Relaxed structures from a DFT study of interstitial C near the interface of Al2O3 on 4H-SiC(0001)

They can include metastable forms and reference structures, such as a clean host or a free molecule. Learned potentials proposed many of the starting structures, and made any amorphous part.

A periodic cell (Al100C151H8O162Si150, charge -2), relaxed in HSE06:
571
Lattice="10.6706 11.0892 0 -11.5242 11.0892 0 0.2194 0.2714 24.2736" pbc="T T T"
C -3.356 11.866 0.13
C 7.744 11.881 0.13
C -7.256 15.435 0.068
C -0.774 3.069 0.233
C -3.788 3.735 0.223
C -4.616 6.636 0.233
C 3.443 7.507 0.242
C 0.444 8.192 0.212
C -5.516 9.595 0.186
C 5.581 9.637 0.178
C -1.213 14.157 0.227
C -4.227 14.818 0.218
C 3.845 15.517 0.186
C -5.038 17.753 0.189
C -0.007 19.278 0.215
C 0.05 0.076 0.286
C -7.68 7.493 0.278
C -2.417 8.893 0.255
C -8.522 10.448 0.276
C 2.584 10.472 0.271
C -0.374 11.165 0.294
C -6.357 12.557 0.312
C 4.74 12.606 0.327
C -2.856 19.994 0.251
C 2.203 2.312 0.369
C 1.301 5.216 0.374
C -1.633 5.962 0.437
C 1.776 13.418 0.373
C 0.847 16.311 0.371
C -2.082 17.054 0.427
Si 4.722 6.1 0.637
Si -2.491 2.512 0.805
Si -6.366 6.177 0.777
Si -4.203 8.379 0.799
Si 6.878 8.404 0.792
Si -5.047 11.322 0.816
Si 6.051 11.354 0.82
Si -2.936 13.597 0.803
Si -5.937 14.318 0.846
Si 0.456 1.821 0.897
Si -3.363 5.435 0.915
Si 1.729 6.996 0.87
Si -7.185 9.185 0.908
Si 3.927 9.206 0.906
Si -10.237 9.879 0.892
Si 0.878 9.885 0.894
Si -2.1 10.665 0.863
Si 8.996 10.671 0.86
Si 0.02 12.918 0.889
Si 5.174 14.354 0.857
Si -3.825 16.533 0.904
Si 1.261 18.089 0.875
Si 2.655 4.033 1.013
Si -1.173 7.684 0.997
Si -8.044 12.135 0.986
Si 3.054 12.157 0.989
Si 2.194 15.137 1.008
Si -1.635 18.774 1
Si -0.377 4.726 1.068
Si -0.839 15.819 1.059
C 4.618 5.705 2.377
C -2.496 2.523 2.735
C -6.369 6.216 2.712
C -4.184 8.409 2.717
C 6.941 8.521 2.701
C -5.049 11.323 2.729
C 6.045 11.415 2.739
C -2.935 13.59 2.73
C -5.912 14.229 2.749
C 0.47 1.77 2.785
C -3.364 5.461 2.797
C 1.779 6.961 2.762
C -1.202 7.693 2.848
C -7.214 9.177 2.78
C 3.884 9.318 2.764
C -10.196 9.903 2.78
C 0.93 9.915 2.785
C -2.071 10.65 2.76
C 9.037 10.682 2.756
C -8.064 12.102 2.828
C 3.027 12.194 2.83
C 0.056 12.887 2.781
C 5.169 14.367 2.76
C -3.829 16.562 2.778
C 1.305 18.048 2.779
C 2.561 3.933 2.858
C -0.374 4.728 2.895
C 2.172 15.125 2.851
C -0.83 15.823 2.887
C -1.674 18.786 2.852
Si -5.548 16.011 3.345
Si -1.228 1.298 3.402
Si -2.093 4.231 3.439
Si -5.08 4.997 3.394
Si 3.062 5.706 3.395
Si -2.924 7.188 3.411
Si -5.912 7.934 3.36
Si -8.922 8.678 3.413
Si 2.235 8.675 3.421
Si -0.782 9.43 3.42
Si -3.774 10.128 3.38
Si 7.347 10.205 3.382
Si -6.758 10.883 3.412
Si 4.327 10.98 3.418
Si -9.78 11.625 3.42
Si 1.327 11.645 3.421
Si -1.662 12.382 3.395
Si -4.638 13.053 3.368
Si 6.467 13.133 3.374
Si -7.622 13.84 3.433
Si 3.472 13.903 3.441
Si -2.565 15.322 3.428
Si 2.606 16.851 3.419
Si -3.425 18.297 3.416
Si -1.239 20.519 3.421
Si 0.897 3.466 3.47
Si 0.094 6.468 3.459
C 4.802 6.62 3.538
Si 5.254 8.269 3.516
Si 0.466 14.598 3.463
Si -0.393 17.562 3.462
C -1.225 1.303 5.304
C 0.898 3.485 5.346
C -2.088 4.245 5.324
C -5.077 5.001 5.292
C 2.973 5.674 5.308
C 0.06 6.47 5.336
C -2.935 7.203 5.303
C -5.92 7.941 5.272
C 2.213 8.684 5.318
C -0.79 9.433 5.308
C -3.781 10.141 5.281
C 7.335 10.198 5.289
C -6.772 10.888 5.301
C 4.316 10.961 5.31
C -9.771 11.63 5.311
C 1.333 11.646 5.311
C -1.655 12.382 5.295
C -4.639 13.079 5.278
C 6.457 13.135 5.282
C -7.628 13.839 5.325
C 3.468 13.89 5.324
C 0.48 14.597 5.338
C -2.523 15.327 5.314
C -5.479 15.991 5.266
C 2.61 16.836 5.312
C -0.381 17.558 5.339
C -3.396 18.303 5.312
C 1.757 19.769 5.307
C -1.232 20.523 5.311
C 5.222 8.157 5.406
Si 4.759 6.283 5.515
Si 0.479 1.776 5.943
Si 2.612 3.991 5.949
Si -0.368 4.738 5.943
Si -3.364 5.484 5.925
Si -6.35 6.23 5.925
Si 1.784 6.939 5.939
Si -1.221 7.703 5.925
Si -4.215 8.43 5.918
Si -7.201 9.17 5.921
Si 0.923 9.909 5.93
Si -2.081 10.655 5.915
Si 9.021 10.676 5.928
Si -5.062 11.373 5.912
Si 6.035 11.408 5.917
Si -8.057 12.125 5.924
Si 3.035 12.163 5.933
Si 0.049 12.868 5.936
Si -2.954 13.603 5.919
Si 8.157 13.614 5.931
Si -5.912 14.332 5.923
Si 5.185 14.367 5.922
Si 2.185 15.11 5.94
Si -0.819 15.826 5.94
Si -3.83 16.556 5.91
Si 1.325 18.053 5.945
Si -1.68 18.793 5.927
Si 0.476 21 5.933
Si 6.903 8.494 5.981
Si 3.896 9.245 5.984
C 4.755 6.241 7.748
C 0.488 1.775 7.829
C 2.62 3.993 7.835
C -0.373 4.74 7.829
C -3.357 5.491 7.808
C 1.767 6.955 7.829
C -1.226 7.71 7.805
C -4.223 8.435 7.807
C -7.206 9.172 7.819
C 0.913 9.912 7.819
C -2.089 10.661 7.803
C 9.016 10.667 7.817
C -5.078 11.379 7.801
C 6.024 11.397 7.808
C -8.058 12.126 7.812
C 3.035 12.15 7.819
C 0.054 12.87 7.821
C -2.953 13.608 7.812
C 8.151 13.613 7.821
C -5.913 14.348 7.812
C 5.188 14.366 7.812
C 2.188 15.101 7.826
C -0.81 15.828 7.825
C -3.793 16.578 7.799
C 4.323 17.317 7.816
C 1.332 18.042 7.83
C -1.66 18.8 7.809
C 0.484 20.993 7.82
C 6.897 8.458 7.853
C 3.879 9.21 7.864
Si -0.805 3.007 8.435
Si 4.341 4.538 8.395
Si -1.649 5.991 8.441
Si 6.431 6.71 8.422
Si 3.495 7.439 8.422
Si 0.488 8.179 8.446
Si -2.515 8.933 8.434
Si -0.373 11.135 8.43
Si -3.385 11.88 8.432
Si 7.719 11.884 8.443
Si -6.348 12.631 8.422
Si 4.752 12.636 8.427
Si 1.763 13.375 8.449
Si -1.246 14.095 8.43
Si -4.217 14.872 8.442
Si 3.901 15.591 8.439
Si -2.097 17.079 8.437
Si -0.795 22.226 8.44
Si 1.344 5.228 8.453
Si -4.634 6.712 8.453
Si 8.588 8.939 8.46
Si -5.499 9.662 8.457
Si 5.6 9.672 8.473
Si -8.485 10.414 8.451
Si 2.606 10.429 8.473
Si -9.322 13.368 8.451
Si 6.892 14.872 8.455
Si 0.898 16.319 8.457
Si 3.038 18.541 8.453
Si 0.045 19.269 8.45
C -0.822 2.992 10.317
C -1.636 6.008 10.315
C -4.629 6.707 10.338
C 3.459 7.453 10.344
C 0.487 8.172 10.346
C -2.523 8.942 10.313
C 8.583 8.946 10.334
C -0.371 11.123 10.315
C -3.407 11.874 10.331
C 7.694 11.878 10.343
C -6.346 12.641 10.297
C 4.751 12.649 10.302
C -1.255 14.08 10.311
C -7.19 15.584 10.317
C 3.904 15.583 10.335
C -2.067 17.097 10.313
C -5.054 17.798 10.332
C 0.058 19.257 10.347
C -0.791 22.211 10.324
C 1.333 5.211 10.366
C -5.511 9.655 10.365
C 5.588 9.666 10.382
C -8.486 10.427 10.36
C 2.604 10.442 10.376
C -9.321 13.371 10.364
C 1.769 13.38 10.361
C -4.198 14.892 10.364
C 6.901 14.894 10.372
C 0.901 16.3 10.364
C 3.029 18.536 10.351
Si 0.48 1.768 10.9
Si 2.64 4.012 10.931
Si -0.402 4.731 10.938
Si 4.766 6.225 10.925
Si -2.1 10.661 10.898
Si 9.003 10.662 10.909
Si 0.043 12.858 10.895
Si -2.972 13.597 10.887
Si 8.134 13.599 10.896
Si -5.901 14.365 10.9
Si 5.201 14.363 10.915
Si 2.2 15.101 10.943
Si -0.839 15.82 10.933
Si 4.339 17.315 10.939
Si -3.305 5.55 11.03
Si 1.763 6.928 10.956
Si -1.235 7.73 10.954
Si -4.22 8.425 10.992
Si 6.877 8.42 10.994
Si -7.219 9.169 10.953
Si 3.875 9.169 10.953
Si 0.904 9.89 10.952
Si -5.122 11.387 10.973
Si 5.978 11.391 10.985
Si -8.031 12.16 10.958
Si 3.061 12.168 10.963
Si -3.74 16.638 11.023
Si 1.326 18.014 10.963
Si -1.664 18.815 10.962
Si 0.482 20.975 10.951
H 0.495 1.721 12.377
H 4.729 6.192 12.42
H 0.064 12.808 12.371
H 4.309 17.289 12.43
O -0.525 4.661 12.521
O -2.023 10.74 12.534
O 9.078 10.742 12.545
O -0.941 15.749 12.516
O 2.796 4.028 12.621
O 1.838 6.882 12.627
O -1.35 7.907 12.61
O -4.183 8.29 12.591
O 6.917 8.282 12.595
O -7.344 9.259 12.608
O 3.744 9.267 12.612
O 0.878 9.694 12.6
O -5.346 11.435 12.606
O 5.749 11.456 12.618
O -7.884 12.253 12.639
O 3.211 12.269 12.643
O -3.086 13.531 12.554
O 8.015 13.541 12.562
O -5.899 14.287 12.581
O 5.197 14.296 12.591
O 2.363 15.119 12.626
O 1.411 17.967 12.628
O -1.769 18.986 12.619
O 0.462 20.776 12.598
O -3.097 5.719 12.661
O -3.511 16.793 12.659
Al -2.98 7.431 13.546
Al -6.853 10.836 13.465
Al 4.238 10.841 13.471
Al -7.477 14.018 13.536
Al 3.615 14.016 13.545
Al -3.405 18.512 13.547
Al -2.168 15.198 13.643
Al -1.734 4.091 13.655
Al 2.019 8.498 13.66
Al -0.939 9.447 13.677
Al -1.967 12.142 13.738
Al 9.139 12.134 13.75
Al -4.615 13.456 13.739
Al 6.483 13.452 13.745
Al 1.587 19.582 13.665
Al -1.365 20.528 13.683
Al 2.559 5.428 13.916
Al 2.123 16.512 13.927
O -0.767 2.613 14.139
O -1.204 13.711 14.132
O -0.641 11.123 14.415
O 10.466 11.115 14.42
O -3.353 3.775 14.586
O -2.397 8.906 14.613
O -8.379 10.133 14.596
O 2.718 10.145 14.601
O -3.57 12.121 14.597
O 7.533 12.122 14.604
O -6.379 13.06 14.632
O 4.718 13.064 14.64
O -3.783 14.864 14.58
O -2.824 19.993 14.614
O 3.939 4.403 14.724
O 2.874 7.089 14.722
O 3.507 15.491 14.728
O 2.446 18.172 14.724
O 0.481 8.805 14.776
O 0.053 19.878 14.775
Al -10.019 11.023 14.875
Al 1.069 11.022 14.875
O -9.515 12.736 14.902
O 1.574 12.738 14.899
O 1.274 4.542 14.952
O 0.84 15.629 14.957
O -1.752 16.311 15.042
Al 0.708 2.79 15.06
O -1.321 5.21 15.051
O -5.958 10.484 15.138
O 5.137 10.492 15.144
Al 0.269 13.878 15.056
O -3.457 6.82 15.235
O -3.889 17.908 15.234
Al -3.124 5.141 15.716
Al -3.558 16.227 15.711
Al -4.417 11.191 15.777
Al 6.681 11.193 15.78
Al 0.15 5.481 15.972
Al -0.286 16.57 15.974
Al -7.283 9.618 16.061
Al 3.811 9.624 16.066
Al -2.946 8.385 16.216
Al -6.789 12.465 16.233
Al 4.31 12.465 16.238
Al -3.375 19.474 16.215
Al -7.088 15.478 16.413
Al 4.01 15.478 16.415
Al 2.832 7.166 16.478
Al 2.407 18.251 16.48
O -0.143 2.395 16.642
O 0.964 6.897 16.603
Al 0.367 8.625 16.602
O -10.523 10.662 16.627
O 0.569 10.671 16.63
O -0.581 13.483 16.638
O 0.539 17.98 16.61
Al -0.057 19.709 16.601
O -6.573 8.007 16.822
O 4.521 8.013 16.822
O -8.791 8.88 16.848
O -5.304 15.462 16.762
O 5.792 15.463 16.764
O 2.303 8.886 16.851
O -3.737 10.016 16.889
O 7.363 10.019 16.889
O -5.131 12.475 16.889
O 5.967 12.476 16.894
O -7.636 11.122 17.018
O 3.461 11.126 17.029
O -7.483 13.859 17.129
O 3.613 13.86 17.131
O -1.397 8.459 17.157
O -1.822 19.548 17.151
O -2.208 5.076 17.317
O 3.244 5.535 17.261
O -2.634 16.16 17.306
O 2.819 16.623 17.263
Al 0.23 0.942 17.559
O 0.35 4.707 17.631
Al -0.204 12.037 17.564
O -0.082 15.793 17.634
O -3.812 7.449 17.709
Al -4.688 14.036 17.7
Al 6.415 14.039 17.7
O -4.239 18.541 17.706
Al -1.061 3.575 17.755
Al -1.493 14.661 17.754
Al -9.181 10.437 17.857
Al 1.91 10.444 17.86
O -3.005 13.726 18.096
O 8.098 13.726 18.088
Al -5.474 7.779 18.203
Al 5.622 7.784 18.203
Al 1.88 5.161 18.418
Al -2.459 6.486 18.362
O -9.684 12.181 18.373
O 1.407 12.188 18.378
Al 1.449 16.253 18.415
Al -2.89 17.568 18.35
O -1.454 11.231 18.538
O 9.648 11.239 18.535
O 0.577 9.062 18.624
Al -8.249 13.19 18.573
Al 2.843 13.197 18.574
O 0.153 20.144 18.624
Al -3.972 10.309 18.679
Al 7.127 10.316 18.677
O -5.553 9.478 18.885
O 5.543 9.489 18.878
Al -1.2 9.073 18.99
Al -1.625 20.147 18.983
O -0.476 2.63 19.242
O 2.369 3.543 19.2
O -0.899 13.708 19.235
O 1.941 14.64 19.202
O -8.404 9.987 19.349
O -1.281 7.241 19.427
O 2.688 10.006 19.354
Al -2.385 12.551 19.403
Al 8.716 12.555 19.4
O -5.377 14.547 19.365
O 5.732 14.553 19.367
O -1.704 18.317 19.409
O -5.738 6.459 19.519
O 5.355 6.46 19.507
O -4.153 11.894 19.541
O 6.943 11.903 19.54
O -6.917 12.259 19.457
O 4.17 12.282 19.478
O -2.912 9.297 19.614
O 8.191 9.305 19.605
O 1.684 6.428 19.679
Al -6.791 10.454 19.678
Al 4.305 10.47 19.669
O -3.395 16.596 19.747
O 1.267 17.515 19.684
O -2.966 5.515 19.765
Al 1.776 8.416 19.837
Al 1.352 19.5 19.842
Al -5.053 16.208 19.945
Al -4.621 5.119 19.954
Al 1.003 2.831 20.121
Al 0.575 13.927 20.121
Al -5.63 13.134 20.459
Al 5.478 13.145 20.465
O -7.717 8.119 20.607
O 3.379 8.129 20.589
Al -1.668 6.289 20.932
O -0.897 9.713 20.945
Al -2.097 17.371 20.916
O -1.319 20.789 20.945
O -10.029 12.435 21.032
Al -6.672 6.885 21.073
Al 4.419 6.891 21.064
O 1.079 12.461 21.051
O 0.679 4.172 21.2
O 9.176 12.244 21.204
O -1.92 12.252 21.206
O 0.243 15.266 21.199
Al 1.505 5.804 21.431
Al -2.577 9.188 21.418
Al 8.516 9.193 21.41
O -6.589 10.308 21.44
O 4.511 10.331 21.429
Al 1.072 16.894 21.435
O 1.362 9.081 21.518
Al 10.708 11.347 21.5
Al -0.384 11.356 21.506
O 0.938 20.15 21.526
O 3.41 5.459 21.582
O -7.152 13.596 21.581
O 3.984 13.645 21.612
O 2.992 16.553 21.608
O -0.074 6.839 21.736
O -2.818 7.398 21.716
O -0.508 17.923 21.728
O -3.235 18.497 21.681
O -4.646 5.144 21.787
O 5.733 7.878 21.831
O -4.34 13.425 21.789
O 6.771 13.428 21.793
O -5.065 16.248 21.768
O -5.369 7.867 21.861
O -1.847 4.692 22.02
Al 3.02 9.351 22.029
O -3.833 10.355 21.97
O 7.26 10.357 21.964
O -2.288 15.781 22.009
Al -8.074 9.308 22.052
Al -8.579 12.489 22.14
Al 2.543 12.539 22.141
Al -3.279 12.033 22.392
Al 7.821 12.027 22.392
Al -3.435 3.954 22.533
Al -5.346 9.587 22.498
Al 5.74 9.587 22.496
Al -3.886 15.049 22.532
Al -0.44 19.598 22.544
Al -4.209 6.78 22.582
Al 0.005 8.513 22.552
Al -7.638 15.098 22.585
Al 3.509 15.153 22.633
Al -4.623 17.888 22.553
Al -0.699 15.309 22.748
Al -0.249 4.213 22.755
O -8.348 10.925 23.045
O 2.749 10.973 23.038
O -7.572 8.025 23.136
O 3.546 8.095 23.11
O -1.729 9.137 23.127
O -11.127 11.43 23.145
O -2.164 20.233 23.123
O 2.557 2.77 23.175
O 1.237 5.258 23.228
O -0.045 11.436 23.153
O 2.173 13.914 23.19
O 0.791 16.354 23.23
H -6.172 12.807 23.493
H 4.936 12.87 23.508
H -1.363 6.281 23.623
H -1.807 17.38 23.614
